Q: What does DFT-PBEsol give for 6-atom copper nucleus on α-cristobalite SiO2(101) bearing 4.9 single (non-geminal) silanols per nm² (best structure from the search, no reaction with the substrate) (remark: the same calculation in r2SCAN+rVV10 missed its lab check; a cluster changed between flat and heaped in this method; the flat form isn't level)?
A: The binding energy per atom relative to isolated adatoms (positive = bound) is 1.79 eV, the ΔE per atom relative to bulk metal is 1.69 eV, the per-atom atomisation energy of the adsorbed cluster into gas-phase atoms, leaving the clean slab is 2.39 eV, the splitting energy into 4-atom + 2-atom adsorbed clusters is 2.20 eV and the splitting energy into 3-atom + 3-atom adsorbed clusters is 3.19 eV.

Q: What does DFT-PBEsol give for cluster of 2 Cu atoms on Si(111) terminated by a single H on each top Si atom (best structure from the search, no reaction with the substrate) (remark: the same calculation in r2SCAN+rVV10 missed its lab check; an atom lies within the surface; includes the cost of raising sunken adatoms to the surface; rests on an intact structure that is metastable against reacting with the surface)?
A: The binding energy per atom relative to isolated adatoms (positive = bound) is -0.39 eV and the detachment energy of one atom to an isolated adatom is -0.78 eV.

Q: What does r²SCAN+rVV10 give for 4-atom Ir nucleus on a Cu(111) substrate (best structure from the search, no reaction with the substrate) (remark: this method missed its lab check; a larger cell may hold a lower, longer shape)?
A: The binding energy per atom relative to isolated adatoms (positive = bound) is 1.52 eV, the detachment energy of one atom to an isolated adatom is 2.61 eV, the ΔE per atom relative to bulk metal is 1.87 eV, the per-atom atomisation energy of the adsorbed cluster into gas-phase atoms, leaving the clean slab is 5.71 eV and the splitting energy into 2-atom + 2-atom adsorbed clusters is 2.65 eV.

Task: estimate the RPBE result for an adsorbed iron cluster of 6 atoms on the clean Ti-terminated TiN(111) surface (best structure from the search, no reaction with the substrate) (remark: the same calculation in r2SCAN+rVV10 missed its lab check; the slab's magnetism may be an artefact; its magnetic state differs between methods).
Answer: binding energy per atom relative to isolated adatoms (positive = bound) 0.33 eV, detachment energy of one atom to an isolated adatom 0.45 eV, ΔE per atom relative to bulk metal 0.31 eV, per-atom atomisation energy of the adsorbed cluster into gas-phase atoms, leaving the clean slab 3.96 eV, splitting energy into 4-atom + 2-atom adsorbed clusters 0.65 eV and splitting energy into 3-atom + 3-atom adsorbed clusters 0.53 eV

Q: What does r²SCAN+rVV10 give for the clean m-HfO2(-111) surface with an adsorbed Bi_2 cluster (best structure from the search, no reaction with the substrate) (remark: this method missed its lab check)?
A: The binding energy per atom relative to isolated adatoms (positive = bound) is 0.85 eV, the detachment energy of one atom to an isolated adatom is 1.71 eV and the per-atom atomisation energy of the adsorbed cluster into gas-phase atoms, leaving the clean slab is 1.81 eV.

Task: estimate the DFT-PBEsol result for a 4-atom Ag cluster on Ru(0001), with a quarter layer of O in hcp hollows (2×2) (lowest form found, unreacted with the surface) (remark: the same calculation in r2SCAN+rVV10 missed its lab check).
Answer: binding energy per atom relative to isolated adatoms (positive = bound) 0.16 eV, detachment energy of one atom to an isolated adatom 0.07 eV, ΔE per atom relative to bulk metal 0.41 eV, per-atom atomisation energy of the adsorbed cluster into gas-phase atoms, leaving the clean slab 2.67 eV and splitting energy into 2-atom + 2-atom adsorbed clusters 0.32 eV

Task: estimate the r²SCAN+rVV10 result for W_6 cluster adsorbed on a freestanding MoS2 monolayer with a top-side S vacancy concentration of 1/16 (best structure from the search, no reaction with the substrate) (remark: this method missed its lab check; each separated part has a vacancy of its own; the program warned about an electronic state).
Answer: binding energy per atom relative to isolated adatoms (positive = bound) 0.79 eV

Q: What does rev-vdW-DF2 give for a 2-atom Rh cluster on bare Ge(100), with buckled dimers (p(2×2)) (lowest form found, including any reaction with the surface) (remark: the same calculation in r2SCAN+rVV10 missed its lab check; an atom lies within the surface; may include a change of the surface itself; it reacts with the surface, and a lower structure may well be missing)?
A: The binding energy per atom relative to isolated adatoms (positive = bound) is 0.77 eV.

Q: What does DFT-PBEsol give for an adsorbed platinum cluster of 2 atoms on the clean W-terminated WC(0001) surface (best structure from the search, no reaction with the substrate) (remark: the same calculation in r2SCAN+rVV10 missed its lab check)?
A: The binding energy per atom relative to isolated adatoms (positive = bound) is 0.03 eV, the detachment energy of one atom to an isolated adatom is 0.06 eV and the ΔE per atom relative to bulk metal is -0.58 eV.

Task: estimate the HSE06+D3(BJ)//r²SCAN+rVV10 result for a 6-atom rhodium cluster supported on the bare (10-10) surface of wurtzite ZnO (best structure from the search, no reaction with the substrate) (remark: the same calculation in r2SCAN+rVV10 missed its lab check; rests on an intact structure that is metastable against reacting with the surface; the program warned about an electronic state).
Answer: binding energy per atom relative to isolated adatoms (positive = bound) 1.19 eV, per-atom atomisation energy of the adsorbed cluster into gas-phase atoms, leaving the clean slab 3.18 eV and splitting energy into 4-atom + 2-atom adsorbed clusters 1.57 eV

Task: estimate the DFT-PBEsol result for Ni_2 on clean tetragonal W2N(001) (β-Mo2N structure) (best structure from the search, no reaction with the substrate) (remark: the same calculation in r2SCAN+rVV10 missed its lab check; rests on an intact structure that is metastable against reacting with the surface; the surface is metastable, as it has a lower form).
Answer: binding energy per atom relative to isolated adatoms (positive = bound) -0.24 eV, detachment energy of one atom to an isolated adatom -0.47 eV, ΔE per atom relative to bulk metal 0.46 eV and per-atom atomisation energy of the adsorbed cluster into gas-phase atoms, leaving the clean slab 5.00 eV

Task: estimate the DFT-PBEsol result for a cluster of 2 Cu atoms on the bare ZrN(100) surface (best structure from the search, no reaction with the substrate) (remark: the same calculation in r2SCAN+rVV10 missed its lab check).
Answer: binding energy per atom relative to isolated adatoms (positive = bound) 0.46 eV, detachment energy of one atom to an isolated adatom 0.93 eV, ΔE per atom relative to bulk metal 1.26 eV and per-atom atomisation energy of the adsorbed cluster into gas-phase atoms, leaving the clean slab 2.82 eV

Task: estimate the RPBE result for a 2-atom Ru cluster on bare θ-TaN(0001), ending in Ta (lowest form found, unreacted with the surface) (remark: the same calculation in r2SCAN+rVV10 missed its lab check).
Answer: binding energy per atom relative to isolated adatoms (positive = bound) -0.23 eV, detachment energy of one atom to an isolated adatom -0.46 eV, ΔE per atom relative to bulk metal -0.32 eV and per-atom atomisation energy of the adsorbed cluster into gas-phase atoms, leaving the clean slab 6.30 eV

Task: estimate the DFT-PBEsol result for a 2-atom Co cluster on Ti(0001) (lowest form found, unreacted with the surface) (remark: the same calculation in r2SCAN+rVV10 missed its lab check; includes a change of the slab's own moment; the program warned about an electronic state; the slab's magnetism may be an artefact; its magnetic state differs between methods).
Answer: binding energy per atom relative to isolated adatoms (positive = bound) -0.02 eV, detachment energy of one atom to an isolated adatom -0.03 eV, ΔE per atom relative to bulk metal 0.06 eV and per-atom atomisation energy of the adsorbed cluster into gas-phase atoms, leaving the clean slab 5.76 eV

Q: What does DFT-PBEsol give for a 2-atom Cu cluster on W(110) (lowest form found, unreacted with the surface) (remark: the same calculation in r2SCAN+rVV10 missed its lab check)?
A: The binding energy per atom relative to isolated adatoms (positive = bound) is 0.11 eV, the detachment energy of one atom to an isolated adatom is 0.23 eV, the ΔE per atom relative to bulk metal is 0.09 eV and the per-atom atomisation energy of the adsorbed cluster into gas-phase atoms, leaving the clean slab is 3.99 eV.

Task: estimate the HSE06+D3(BJ)//r²SCAN+rVV10 result for Pt_6 on clean β-Si3N4(0001) (best structure from the search, no reaction with the substrate) (remark: the same calculation in r2SCAN+rVV10 missed its lab check; the surface is metastable, as it has a lower form; the flat form isn't level).
Answer: binding energy per atom relative to isolated adatoms (positive = bound) 0.03 eV, per-atom atomisation energy of the adsorbed cluster into gas-phase atoms, leaving the clean slab 5.31 eV and splitting energy into 4-atom + 2-atom adsorbed clusters -0.68 eV

Q: What does r²SCAN+rVV10 give for a cluster of 3 Mo atoms on the bare RuAl(110) surface (best structure from the search, no reaction with the substrate) (remark: this method missed its lab check; the program warned about an electronic state; the slab's magnetism may be an artefact)?
A: The binding energy per atom relative to isolated adatoms (positive = bound) is 0.22 eV, the detachment energy of one atom to an isolated adatom is 0.54 eV, the ΔE per atom relative to bulk metal is 1.24 eV and the per-atom atomisation energy of the adsorbed cluster into gas-phase atoms, leaving the clean slab is 4.74 eV.

Q: What does HSE06+D3(BJ)//r²SCAN+rVV10 give for a 2-atom Ag cluster on bare α-Al2O3(0001) (lowest form found, unreacted with the surface) (remark: the same calculation in r2SCAN+rVV10 missed its lab check; the flat form isn't level)?
A: The binding energy per atom relative to isolated adatoms (positive = bound) is 1.01 eV, the detachment energy of one atom to an isolated adatom is 2.01 eV and the per-atom atomisation energy of the adsorbed cluster into gas-phase atoms, leaving the clean slab is 1.75 eV.

Q: What does r²SCAN+rVV10 give for 5-atom W nucleus on a Pt(111) substrate (best structure from the search, no reaction with the substrate) (remark: this method missed its lab check; rests on an intact structure that is metastable against reacting with the surface; the program warned about an electronic state)?
A: The binding energy per atom relative to isolated adatoms (positive = bound) is 0.43 eV, the detachment energy of one atom to an isolated adatom is 0.51 eV, the ΔE per atom relative to bulk metal is 1.55 eV, the per-atom atomisation energy of the adsorbed cluster into gas-phase atoms, leaving the clean slab is 6.80 eV and the splitting energy into 3-atom + 2-atom adsorbed clusters is 1.46 eV.

Task: estimate the r²SCAN+rVV10 result for 3-atom Pt nucleus on a Mo(110) substrate (best structure from the search, no reaction with the substrate) (remark: this method missed its lab check).
Answer: binding energy per atom relative to isolated adatoms (positive = bound) 0.11 eV, detachment energy of one atom to an isolated adatom 0.25 eV, ΔE per atom relative to bulk metal -0.66 eV and per-atom atomisation energy of the adsorbed cluster into gas-phase atoms, leaving the clean slab 6.77 eV

Q: What does r²SCAN+rVV10 give for a cluster of 3 Ni atoms on the bare InP(110) surface (minimum-energy geometry found, adsorbate–surface reaction allowed) (remark: this method missed its lab check; an atom lies within the surface; it reacts with the surface, and a lower structure may well be missing)?
A: The binding energy per atom relative to isolated adatoms (positive = bound) is 0.60 eV, the ΔE per atom relative to bulk metal is 0.56 eV and the per-atom atomisation energy of the adsorbed cluster into gas-phase atoms, leaving the clean slab is 4.29 eV.

Q: What does DFT-PBEsol give for a 2-atom Ag cluster on Ta(110) (lowest form found, unreacted with the surface) (remark: the same calculation in r2SCAN+rVV10 missed its lab check)?
A: The binding energy per atom relative to isolated adatoms (positive = bound) is 0.02 eV, the detachment energy of one atom to an isolated adatom is 0.03 eV, the ΔE per atom relative to bulk metal is -0.28 eV and the per-atom atomisation energy of the adsorbed cluster into gas-phase atoms, leaving the clean slab is 3.37 eV.

Task: estimate the rev-vdW-DF2 result for a cluster of 3 Ta atoms on the bare MgO(100) surface (best structure from the search, no reaction with the substrate) (remark: the same calculation in r2SCAN+rVV10 missed its lab check).
Answer: binding energy per atom relative to isolated adatoms (positive = bound) 2.55 eV, detachment energy of one atom to an isolated adatom 3.52 eV, ΔE per atom relative to bulk metal 3.80 eV and per-atom atomisation energy of the adsorbed cluster into gas-phase atoms, leaving the clean slab 4.45 eV

Q: What does r²SCAN+rVV10 give for a 3-atom silver nucleus on the graphene surface (best structure from the search, no reaction with the substrate) (remark: this method missed its lab check)?
A: The binding energy per atom relative to isolated adatoms (positive = bound) is 1.01 eV, the detachment energy of one atom to an isolated adatom is 1.26 eV, the ΔE per atom relative to bulk metal is 1.88 eV and the per-atom atomisation energy of the adsorbed cluster into gas-phase atoms, leaving the clean slab is 1.29 eV.